{"compound": "Co₃Ga₂SnGe", "space_group": "C2/c", "system": "ferromagnetic order", "method": "r2SCAN+rVV10", "total magnetic moment per atom [μB per atom]": 0.24}
{"compound": "LuBrClI", "space_group": "P-1", "system": "in the LaBrClI lattice", "method": "DD-PBE0", "calculated Eg [eV]": 4.22}
{"compound": "Ca₄Al₂Ge₂AsP", "space_group": "Pm", "method": "MACE-MPA-0 (machine-learned potential)", "V/N [A^3/atom]": 24.4}
{"compound": "WNbRu4Co2", "space_group": "Pmm2", "method": "SevenNet-0 (machine-learned potential)", "remark": "without LO-TO splitting", "ω_max(Γ) [cm⁻¹]": 198}
{"compound": "Cd2Pd6B", "space_group": "Fm-3m", "method": "HSE03", "calculated Eg [eV]": 0.00}
{"compound": "ScTa3O9", "space_group": "Pnma", "method": "DFT (PBEsol)", "polycrystalline shear wave velocity [km/s]": 3.187, "θD from the mean sound velocity [K]": 473.4}
{"compound": "NaYSSe", "space_group": "R3m", "system": "[0001]–[1-100] shear strain: +1.5%", "method": "SevenNet-l3i5 (machine-learned potential)", "elastic strain energy [meV/atom]": 0.298, "shearing stress (τ) [GPa]": 0.261}
{"compound": "GeSc2S4", "space_group": "Cccm", "method": "MS2", "remark": "doubtful: it includes the strain energy of another functional's geometry", "relative energy E_rel (reference: I-4m2 ordering) [meV/atom]": 14.38}
{"compound": "Pd₅GeP", "space_group": "P4/mmm", "method": "DFT (r2SCAN)", "density [g/cm³]": 10.10, "mean NN distance [Å]": 2.512, "cell parameter a [Å]": 3.900, "cell parameter along the c axis [Å]": 6.872, "average distance from the Ge site to its 12 nearest neighbors [Å]": 2.788}
{"compound": "Pb₃CdS₂Se₂", "space_group": "R3m", "method": "PET-OMAD-S (machine-learned potential)", "elastic stiffness coefficient c44 [GPa]": 31.08, "VRH Poisson's ratio": 0.335, "polycrystalline P-wave velocity [km/s]": 3.254, "polycrystalline shear wave velocity [km/s]": 1.620, "θD from the mean sound velocity [K]": 184.1}
{"compound": "CsHgInCl₆", "space_group": "P312", "method": "DFT (r2SCAN)", "B0 [GPa]": 16}
{"compound": "Co₃GaAl₂", "space_group": "I4/mmm", "system": "I4/mmm atomic arrangement with 56% mixed pairs", "method": "DFT (r2SCAN)", "D(E) averaged from about 0.4 eV below to about 0.4 eV above EF [states/eV per atom]": 0.500, "relative energy E_rel (reference: P4/mmm ordering) [meV/atom]": 0.851}
{"compound": "TaNiB", "space_group": "Cmcm", "method": "DFT (PBEsol)", "V/N [A^3/atom]": 10.9}
{"compound": "InAl₂", "space_group": "P-3m1", "system": "under biaxial strain of -3% in the (0001) plane, other dimensions fixed", "method": "DFT (r2SCAN)", "mean NN distance [Å]": 2.838, "distance from indium to the closest atom in its first coordination shell [Å]": 2.919, "maximum first-shell bond length around indium [Å]": 3.103}
{"compound": "In₂Te₂ClBr", "space_group": "Cm", "method": "rVV10", "remark": "without LO-TO splitting", "ω_max(Γ) [cm⁻¹]": 274}
{"compound": "C₁₆H₄Br₄N₄", "space_group": "P-1", "method": "PET-OMAD-S+D3(BJ) (machine-learned potential)", "remark": "doubtful: it relaxed to a cell whose proportions differ from the given one's by over 8%", "B0 [GPa]": 16}
{"compound": "Gd₃Pt₂In₃", "space_group": "P-62m", "method": "GAM", "D(E) averaged from about 0.2 eV below to about 0.2 eV above EF [states/eV per atom]": 0.817, "spin polarization P close to the Fermi level [%]": -28.70, "largest single-site spin moment (m_max) [Bohr magnetons]": 6.707}
{"compound": "TiIr2", "space_group": "Cmmm", "method": "DFT (PBEsol)", "remark": "without LO-TO splitting", "ω_max(Γ) [cm⁻¹]": 312}
{"compound": "YScTi₂V₂Ir₄", "space_group": "C222", "system": "biaxially strained by -4.5% in the (001) plane", "method": "DFT (r2SCAN)", "D(E) averaged from about 0.2 eV below to about 0.2 eV above EF [states/eV per atom]": 0.573, "elastic strain energy [meV/atom]": 59.40, "direction-averaged in-plane stress σip (positive for tension) [GPa]": -11.68}
{"compound": "infinite-layer SrCuO2", "space_group": "P4/mmm", "method": "SevenNet-l3i5 (machine-learned potential)", "E_f [eV/atom]": -1.72}
{"compound": "Ag₂Al₂STe₃", "space_group": "P1", "system": "P1 atomic arrangement with 50% mixed pairs", "method": "PET-OMat-S (machine-learned potential)", "relative energy E_rel (reference: C2 ordering) [meV/atom]": 0.017}
{"compound": "Sc₂SbTe", "space_group": "Pmmn", "method": "DFT (PBEsol)", "B0 [GPa]": 70}
{"compound": "TaAsSe", "space_group": "P4/nmm", "method": "hybrid DFT (HSE06)", "D(E) averaged from about 0.2 eV below to about 0.2 eV above EF [states/eV per atom]": 0.437}
{"compound": "C₅H₈NO₃PS", "space_group": "P2₁/c", "method": "HSE06+D3(BJ)", "remark": "without LO-TO splitting", "ω_max(Γ) [cm⁻¹]": 3248}